Simulation summary

| Formula | Space group | Case | lab value | Theory | Remark | Result |
|---|---|---|---|---|---|---|
| ordered LaMg₀.₂₅Zn₀.₇₅ | Im3̄m, no. 229 | - | - | PW91 | - | average DOS within approximately ±0.4 eV of the Fermi level 1.008 states/eV per atom |
| hcp Ag | - | (0001) surface, 11.7 Å thick film | - | PBE+D3(BJ) | doubtful | average DOS within approximately ±0.2 eV of the Fermi level 0.287 states/eV per atom |
| Si₂CGe | Pmm2, no. 25 | neutral Ge-site vacancy (V_Ge), pure-element reservoirs, 32-atom supercell | - | PET-MAD-S 1.6 (machine-learned potential) | - | defect formation energy 0.34 eV |
| PtGe | - | (010)-oriented slab, ~7 Å thick, outermost Pt replaced by Co | - | DFT-PBE | - | WF 4.42 eV |
| CaAl₂Si₂ | P3̄m1, no. 164 | - | - | DFT-PBEsol | - | average DOS within approximately ±0.4 eV of the Fermi level 0.150 states/eV per atom |
| TiPb₂S₆ | P3̄m1, no. 164 | N substituting for S (N_S) (site 1 of 3), N doping level: 16.7% | - | DFT-PBE | doubtful: the moment doesn't fit the electron count, so bands are partly filled on this k-mesh | M_tot per cell 0.891 Bohr magnetons; highest spin magnetic moment among all atomic sites 0.414 Bohr magnetons |
| MnFeO₂ | I4₁/amd, no. 141 | (001) surface, 6.7 Å thick film | - | DFT-PBE | - | average DOS within approximately ±0.2 eV of the Fermi level 0.614 states/eV per atom; spin polarization ratio near the Fermi energy -53.66 %; highest spin magnetic moment among all atomic sites 4.158 Bohr magnetons |
| CoRu | R3̄m, no. 166 | (112̄0) surface, 5.2 Å thick film | - | DFT (LDA) | - | average DOS within approximately ±0.2 eV of the Fermi level 1.677 states/eV per atom; spin polarization ratio near the Fermi energy 0.67 %; highest spin magnetic moment among all atomic sites 1.407 Bohr magnetons |
| B20 PtAl | P213 | neutral B interstitial, 32-atom cell, Al-rich | - | DFT-PBEsol | - | defect formation energy 2.67 eV |
| Sn₂S₂SeTe | P3m1, no. 156 | neutral H interstitial defect (Hᵢ), pure-element reservoirs, 36-atom supercell | - | SevenNet-l3i5 (machine-learned potential) | doubtful: it includes the strain energy of another functional's geometry | defect formation energy 0.36 eV |
| Ga₂Al₃As₄Sb | Cm, no. 8 | Cd substituting for Ga (Cd_Ga) (site 1 of 2), sublattice concentration 1/6 | - | DFT-PBE | - | unit-cell parameter a 7.159 angstrom; lattice constant b 4.135 angstrom; length of lattice vector c 17.21 angstrom; average distance from the dopant site to its 4 nearest neighbors 2.630 angstrom; relative variation of the volume per atom 1.000 % |
| WMoTe4 | Cm | sheet, 2 layers | - | PBE0@PBE | - | calculated energy gap 2.15 eV |
| Cs2MoTlF6 | Fm-3m | - | - | HSE06@PBE | - | net magnetization 0.30 μB per atom |
| TiCr2Si6 | C222 | (001) surface, 19.0 Å film | - | DFT-PBE | doubtful | average DOS within approximately ±0.2 eV of the Fermi level 0.598 states/eV per atom |
| ordered AlP₀.₅As₀.₅ | R3m, no. 160 | (112̄0) surface, 17.8 Å thick film | - | PW91 | doubtful: it includes the strain energy of another functional's geometry | specific surface energy 0.84 J m⁻² |
| Fe₂As | P4/nmm, no. 129 | (100) surface, 3.6 Å thick film | - | WC | - | net magnetization 1.51 μB per atom |
| In3As2Sb | I-4m2 | (100) surface, 6.6 Å film | - | PET-OMat-S (machine-learned potential) | - | specific surface energy 0.42 J m⁻² |
| TaWN₂ | Imm2, no. 44 | (100) surface, 7.3 Å thick film | - | DFT-PBE | - | specific surface energy 2.26 J m⁻² |
| Ni₂TlS₂ | I4/mmm, no. 139 | - | - | MACE-MPA-0 (machine-learned potential) | - | enthalpy of formation -0.32 eV/atom |
| 1T-TiTe₂ | P3̄m1, no. 164 | P substituting for Te (P_Te), sublattice concentration 1/18 | - | PET-MAD-S 1.6 (machine-learned potential) | doubtful: it includes the strain energy of another functional's geometry | energy of substitution 0.63 eV |
| W₄S₃O₅ | Cm, no. 8 | two-dimensional crystal, 1 ML | - | PBE+D3(BJ) | doubtful | ionization energy 5.26 eV |
| β-Co | - | (111) surface, 12.0 Å thick film | - | DFT-PBE | - | net magnetization 1.65 μB per atom |
| Pt₃TeSe₅ | Cm, no. 8 | neutral Pt-site vacancy (V_Pt) (next to 6 Se), supercell size: 27 atoms | - | optB88-vdW | - | average DOS within approximately ±0.4 eV of the Fermi level 0.310 states/eV per atom |
| SnHfO₃ | R3̄, no. 148 | two-dimensional crystal, 1 ML | - | r²SCAN+rVV10 | - | calculated energy gap 3.95 eV |
| Cd₂As₂O₇ | - | (110)-oriented slab, ~11 Å thick | - | PBEsol+D3(BJ) | - | ionization energy 7.15 eV |
| C49 TiSi2 | Cmcm | (001) surface, 7.1 Å film | TiSi2 (Fddd): work function 3.95 eV | DFT-PBEsol | - | WF 4.49 eV |
| ordered Ge₀.₅Si₀.₅O₂ | Cmmm, no. 65 | In substituting for Si (In_Si), sublattice concentration 1/4 | - | DFT-PBEsol | doubtful | energy of substitution 6.24 eV |
| Zr₂CSn MAX phase | P6₃/mmc, no. 194 | Si substituting for C (Si_C), sublattice concentration 1/8 | - | PW91 | doubtful: it includes the strain energy of another functional's geometry | energy of substitution 2.15 eV |
| LiFe₆Ge₄ | R3̄m, no. 166 | - | - | LAK | - | net magnetization 1.32 μB per atom |
| Pb₃HgSeTe₃ | Amm2, no. 38 | (010) surface, 6.1 Å thick film | - | DFT-PBEsol | - | calculated Eg^dir 0.816 eV |
| Fe₂O₃ | R3̄c, no. 167 | (0001) surface, 4.4 Å thick film | bulk Fe2O3 (α, R-3c): band gap 2.2 eV (pure) | DFT-PBEsol | doubtful | calculated energy gap 0.00 eV |
| TaWAl₆ | P4/mmm, no. 123 | neutral Ta-site vacancy (V_Ta), pure-element reservoirs, 32-atom supercell | - | PET-MAD-S 1.6 (machine-learned potential) | - | defect formation energy 2.46 eV |